Calculated properties

alpha-PbO2 (Pbcn)
functional: M06-SX
calculated largest gap near EF: 0.558 eV
calculated energy gap between occupied and unoccupied states: 0.558 eV
observed: PbO2 (β, P42/mnm): optical gap = 1.7 eV

α-sodium monouranate, (100) face, 14.2 Å thick layer
functional: r²SCAN+D3(BJ)
EA: 4.13 eV

iridium(IV) fluoride (Fdd2, no. 43)
functional: PBEsol
density of states N(E) averaged over approximately EF ± 0.2 eV: 0.685 states/eV per atom
spin polarization P close to the Fermi level: -89.80 %
largest on-site spin moment: 0.505 μ_B

NiCo₂VSi₅ (P3m1, no. 156), Ge incorporated on the Si sublattice (site 1 of 5), 1 in every 20 substituted
functional: r2SCAN
density of states N(E) averaged over approximately EF ± 0.4 eV: 0.264 states/eV per atom

In₂Al₂Cu₂Ag (Amm2, no. 38)
functional: LDA
density of states N(E) averaged over approximately EF ± 0.4 eV: 0.361 states/eV per atom

CaTi2Ir2 (I4/mmm), neutral Ca vacancy, 25-atom cell
functional: r2SCAN
average outward relaxation of the first-neighbor shell around the defect: 0.004 Å
max. displacement of host atoms: 0.048 Å

monoclinic aluminum orthoniobate, Re incorporated on the Nb sublattice, 1 in every 6 substituted
functional: HSE06
calculated largest gap near EF: 2.392 eV
calculated energy gap between occupied and unoccupied states: 2.392 eV
total spin magnetic moment of the cell: 2 μ_B

SnAg₂SrS₃Se (P1, no. 1), vanadium incorporated on the Sn sublattice, 1 in every 4 substituted
functional: HSE06
calculated energy gap between occupied and unoccupied states: 0.778 eV
total spin magnetic moment of the cell: 1 μ_B
largest on-site spin moment: 1.022 μ_B

Ga₂Y₄N (I4/mmm, no. 139)
functional: r²SCAN+D3(BJ)+SOC
density of states N(E) averaged over approximately EF ± 0.2 eV: 0.468 states/eV per atom

Zr₃Sc₂C₄ (C2/m, no. 12), (110) face, 12.5 Å thick layer
functional: PBEsol
WF: 3.48 eV

Au₅Cu₃ (Amm2, no. 38)
functional: BEEF-vdW
remark: doubtful: it includes the strain energy of another functional's geometry
ΔEf: 0.02 eV per atom

MnVCa₂O₇ (Cm, no. 8), neutral O vacancy (site 4 of 5), 33 atoms per supercell
functional: HSE06
average outward relaxation of the first-neighbor shell around the defect: -0.171 Å
max. displacement of host atoms: 2.663 Å

RuCs₂F₂IBr₃ (Fmm2, no. 42)
functional: SevenNet-0 (machine-learned potential)
remark: doubtful: it relaxed to a cell whose proportions differ from the given one's by over 8%
ΔEf: -1.44 eV per atom

TaZrSi (P4/nmm, no. 129), (100) face, 3.8 Å thick layer
functional: HSE06
calculated E_gap: 0.00 eV

Ga₂In₂S₃Te (P3m1, no. 156), Br incorporated on the S sublattice (site 1 of 3), 1 in every 12 substituted
functional: r²SCAN+D3(BJ)
remark: doubtful
ΔE_sub: 0.94 eV

silver tetrachloroaurate (C2/c, no. 15), two-dimensional structure, number of layers: 1
functional: rVV10
valence band maximum below the vacuum level: 6.89 eV

Mg2LaAs2 (P-3m1), (11-20) surface, 10.9 Å film
functional: r2SCAN
surface energy per unit area: 0.94 J/m²

Ga₆Co₅ (Immm, no. 71), (001) face, 6.0 Å thick layer
functional: HSE06
density of states N(E) averaged over approximately EF ± 0.2 eV: 0.396 states/eV per atom

V₂Ti (Fd3̄m, no. 227), Ta incorporated on the Ti sublattice, 1 in every 8 substituted
functional: r2SCAN
ΔE_sub: -0.65 eV

Cu₂USr₂S₅ (C2/m, no. 12), (010) face, 3.9 Å thick layer
functional: HSE06
remark: doubtful: it includes the strain energy of another functional's geometry
surface energy per unit area: 0.58 J/m²

iron metagermanate clinopyroxene (C2/c, no. 15), (110) face, 13.0 Å thick layer
functional: PBEsol
surface energy per unit area: 0.77 J/m²

Ta3Sn (P4/mmm), neutral Ta vacancy (site 1 of 2), 32-atom cell
functional: r²SCAN+SOC
density of states N(E) averaged over approximately EF ± 0.4 eV: 0.662 states/eV per atom

Sc₃SiC (Pm3̄m, no. 221), As incorporated on the Si sublattice, 1 in every 7 substituted
functional: PBEsol
density of states N(E) averaged over approximately EF ± 0.4 eV: 0.455 states/eV per atom

Pd8AgZn2, (010) film, about 10 Å thick (on the ordered crystal's own axes), with Pt for the outermost Pd
functional: HSE06
density of states N(E) averaged over approximately EF ± 0.2 eV: 0.667 states/eV per atom

Pt₃Ba (R3̄m, no. 166), (112̄0) face, 4.5 Å thick layer
functional: optPBE-vdW
remark: doubtful: it includes the strain energy of another functional's geometry
surface energy per unit area: 1.30 J/m²

MoIr3 (P63/mmc), Lu substituting for Mo, 1 in 6
functional: r2SCAN
ΔE_sub: -1.19 eV

Ti₂ZrTe₆ (P3̄1m, no. 162)
functional: vdW-DF3-opt2
volume: 27.6 Å³/atom

Sn₃Ge₁₂Si (Pm, no. 6), neutral Ge-on-Sn antisite defect (next to 4 Ge), 32-site supercell, all Δμ = 0 relative to the elemental phases
functional: r2SCAN
ΔEf: -0.05 eV

W₄VSi₃ (I4/mcm, no. 140), (101) face, 4.3 Å thick layer
functional: HISS
remark: doubtful: it includes the strain energy of another functional's geometry
surface energy per unit area: 2.44 J/m²

Pb2STe (P1), Se substituting for S (site 2 of 3), 1 in 6
functional: r2SCAN
ΔE_sub: -0.07 eV

CoCr₇ (Im3̄m, no. 229), dopants on mutually distant sites
functional: optB88-vdW
remark: doubtful
density of states N(E) averaged over approximately EF ± 0.4 eV: 0.666 states/eV per atom
spin polarization P close to the Fermi level: 32.10 %
total spin magnetic moment of the cell: 5.955 μ_B
largest on-site spin moment: 1.534 μ_B

Al₈MgSr₃ (R3m, no. 160), Tl incorporated on the Al sublattice (site 2 of 4), 1 in every 32 substituted
functional: AM05
density of states N(E) averaged over approximately EF ± 0.4 eV: 0.553 states/eV per atom